First-principles data

Formula	Symmetry	Case	Functional	Result	lab value
La₂Rh₃Ge	R3̄m, rhombohedral	(202̄5) face	PBEsol	work function φ 3.27 eV	-
Ge₂O₃(TeO₃)	P31m, trigonal	-	r2SCAN	average volume per atom 11.1 Å³/atom	-
IrWO₅	Pnna, orthorhombic	-	r²SCAN+rVV10	average volume per atom 11.1 Å³/atom	-
lithium aluminum nitride (Li₃AlN₂)	Ia3̄, cubic	-	HSE06	calculated minimum direct band gap 4.15 eV	band gap = 4.4 eV (cubic)